Ta3Li2 [I4/mmm] (on the lattice of Ta3Cu2) was studied in PBEsol, where its density of states within about 0.2 eV of the Fermi energy equals 0.613 states/eV per atom. Within PBEsol, HfRhPtZn [I-4m2, #119] is found to have a C13 of 177.9 GPa, a C33 of 286.3 GPa, a C44 of 96.69 GPa, an intraband plasma frequency ω_p (isotropic average) of 5.280 eV, an ab-plane unscreened plasma frequency of 2.971 eV and an ω_p ∥ c of 8.123 eV. Within LDA, Rb2PdSSe [Imm2, #44] (remark: doubtful) is found to have a directionally averaged hole effective mass (harmonic mean) of 1.258 m0. CaAuInGa [C2/m, #12] was studied in HSE12, where its theoretical electronic band gap equals 0.00 eV. Within LAK, Ag3VSe4 [P-43m] (remark: doubtful: it includes the strain energy of another functional's geometry) is found to have an E_form of -0.39 eV atom⁻¹. tetragonal barium tungsten oxide was studied in HSE06, where its theoretical electronic band gap equals 6.34 eV. Within TASK, Ga3Al3P4As2 [Pmm2, #25] is found to have a theoretical min. direct gap of 2.285 eV. Within PBEsol on HSE06 bands with spin–orbit coupling, ordered In0.5Al0.5P [P-4m2, #115] (biaxial ε_∥ = +1%, (110) plane) is found to have an isotropic average of the electron mobility at T = 300 K of 308.9 cm2/V·s, a 300 K electron mobility averaged within the strain plane of 386.9 cm2/V·s, a hole mobility at 300 K averaged over x, y and z of 246.8 cm2/V·s, a μ_h (strain-plane average, 300 K) of 210.6 cm2/V·s and a hole mobility μ_h normal to the plane of strain at 300 K of 319.1 cm2/V·s. When In0.5Al0.5P (alloy, F-43m) is measured, the electron mobility is 400 cm²/(V s) (1e+17 carriers per cm³, 300 K, n-type, Se-doped). Within PBEsol, HfZrMoN3 [P63mc, #186] is found to have a density of states within about 0.4 eV of the Fermi energy of 0.457 states/eV per atom, a shear modulus (VRH average) of 121.4 GPa, an E_Hill of 320.0 GPa, a C11 of 472.0 GPa, a C12 of 186.1 GPa and a C13 of 203.2 GPa. Within LDA, ZrAgSn [I4mm, #107] is found to have an E_form of -0.20 eV atom⁻¹. Mg3GeN3 [R-3] was studied in HSE06, where its theoretical electronic band gap equals 3.10 eV. Within PET-OMat-S (machine-learned potential), SrCu2Ga3 [P6/mmm, #191] is found to have a shear modulus (VRH average) of 35.17 GPa, an E_Hill of 89.29 GPa, a C11 of 95.94 GPa, a C12 of 34.14 GPa, a C13 of 50.93 GPa and a C33 of 130.9 GPa. Within rSCAN, Ga3NAs2 [P3m1, #156] is found to have a density of states within about 0.2 eV of the Fermi energy of 0.082 states/eV per atom. Within PBEsol, RbSnSb [R3m] (remark: doubtful: the gap is so narrow that the bands may be inverted) is found to have a directionally averaged hole effective mass (harmonic mean) of 0.212 m0. Pt8Pd3Au [C2/m, #12] was studied in MACE-MPA-0 (machine-learned potential), where its E_form equals 0.00 eV atom⁻¹. Within WC, Cs2AgAuTiS4 [C222, #21] (under an applied pressure of 2 GPa) is found to have a theoretical electronic band gap of 1.31 eV.